Simulation summary

hybrid DFT (HSE06) run on monoclinic O2Zr, La-Al pair (La_Zr–Al_Zr) (remark: the host may rearrange around Al_Zr–La_Zr(0)) finished: metastable acceptor level (0/−1) above Ev = 1.81 eV, metastable acceptor level (0/−1) below Ec = 3.40 eV
DFT (r2SCAN) run on oxide argyrodite BrLi6O5P, (110) face, 2 Li termination above O finished: unoccupied surface-state depth (Ec − Ess) = 0.97 eV, half the trace of the surface stress tensor (tensile positive) = 0.0 N/m
r2SCAN+rVV10 run on Ag2Te3Zr [C2/m, no. 12], (100) face, Ag termination above Te finished: surface energy σ = 0.4 J m-2
DFT (r2SCAN) run on Gd2Mo4O15 [P-1, no. 2], (1-10) face, O termination above Gd and O finished: calculated surface band gap = 2.80 eV
hybrid DFT (HSE06) run on Sr3Ge2As4 [P21/c], (10-1) surface, ending in Ge over GeAs, from the bulk band edges finished: CBM depth below vacuum = 2.8 eV
DFT (r2SCAN) run on AgGa0.1Al0.9O2 [R-3m], random alloy finished: avg. NN spacing (Ga–O) = 1.98 angstrom, avg. NN spacing (Al–O) = 1.92 angstrom
r2SCAN+rVV10 with HSE06 band edges run on chalcopyrite MgSnAs2 [I-42d], Sn vacancy, in the growth that favours it most (remark: further charges may be stable) finished: formation energy in the +2 charge state with the Fermi level at the valence band maximum = 1.63 eV, formation energy in the +1 charge state with the Fermi level at the valence band maximum = 1.77 eV, formation energy in the 0 charge state with the Fermi level at the valence band maximum = 2.07 eV, formation energy in the -1 charge state with the Fermi level at the valence band maximum = 3.64 eV, formation energy in the -2 charge state with the Fermi level at the valence band maximum = 4.82 eV
DFT (r2SCAN) run on Ca2Ir2Si [C2/c, no. 15], neutral missing Si atom, Si-rich limit finished: E_f = 4.4 eV
hybrid DFT (HSE06) run on BaSO4 [Pnma], N on O's site, site 4c at 0.41 0.25 0.89 finished: triple donor level (+3/+2) above Ev = 0.32 eV, triple donor level (+3/+2) below Ec = 7.80 eV, double donor level (+2/+1) above Ev = 1.10 eV, double donor level (+2/+1) below Ec = 7.02 eV, donor level (+1/0) above Ev = 1.95 eV, donor level (+1/0) below Ec = 6.17 eV
DFT (r2SCAN) run on FOPu [P4/nmm, no. 129], (100) face, FOPu termination above FOPu, from the bulk band edges finished: CBM depth below vacuum = 1.8 eV
hybrid DFT (HSE06) run on MgO2Zn [Pna21, no. 33], (100) face, MgO2Zn termination above MgO2Zn, from the bulk band edges finished: E_vac − E_VBM = 6.9 eV
hybrid DFT (HSE06) run on Na2O5Te2 [C2/c, no. 15], O-site Cl, Wyckoff position 8f (0.15, 0.5, 0.25) (remark: further charges may be stable) finished: transition level (+1/−1) above Ev = 3.01 eV, transition level (+1/−1) below Ec = 1.08 eV
hybrid DFT (HSE06) run on MgGaF5 [C2221], (010) surface, ending in 2 F over Mg, from the bulk band edges finished: E_vac − E_VBM = 9.4 eV
hybrid DFT (HSE06) run on Ba3Sc2WO9 [P-3m1], (10-11) surface, ending in ScO2 over BaO, from the bulk band edges finished: CBM depth below vacuum = 1.1 eV
hybrid DFT (HSE06) run on 2H-MoS2, vacancy-C pair (v_S–C_S) (remark: shallow levels aren't counted) finished: upper limit of the stable charge-state range = 0 e, minimum stable defect charge q = -2 e
hybrid DFT (HSE06) run on InO4V-III, (110) face, O termination above V and 2 O, from the bulk band edges finished: E_vac − E_VBM = 11.2 eV
DFT (r2SCAN) run on Ge4Zr5 [P41212, no. 92], (100) face, Ge termination above a half layer of Zr and Ge finished: shift of the outer Ge atoms toward the vacuum, relative to the slab midplane = 0.03 angstrom
DFT (r2SCAN) run on SrMg2Pd [Cmcm], (001) surface, ending in Mg over SrPd finished: shift of the outer Mg atoms toward the vacuum, relative to the slab midplane = -0.11 angstrom
DFT (r2SCAN) run on AgGeLa3S7 [P63, no. 173], (10-10) face, S termination above S and La, from the bulk band edges finished: E_vac − E_VBM = 5.9 eV
DFT (r2SCAN) run on DyCu2Ge2 [I4/mmm], (001) surface, ending in Ge over 2 Cu finished: workfunction = 4.7 eV
hybrid DFT (HSE06) run on wurtzite GaN [P63mc, no. 186], H-F pair (H_i–F_i) (remark: F_i–H_i(+2) can rearrange into a lower defect; F_i–H_i can rearrange into a lower defect; shallow levels aren't counted) finished: upper limit of the stable charge-state range = 2 e
DFT (r2SCAN) run on zincblende InP, diffusion of interstitial Al, 1+ charge state finished: 3D migration energy barrier Em = 0.88 eV
DFT (r2SCAN) run on NdZn2 [Imma, no. 74], (101) face, 2 Zn termination above Nd finished: half the trace of the surface stress tensor (tensile positive) = 0.5 N/m
r2SCAN+U run on inverse trirutile Cr2O6W, (110) face, O (out of 3 O) termination above 2 O (out of 3 O) and Cr4W2O6 finished: calculated surface band gap = 1.51 eV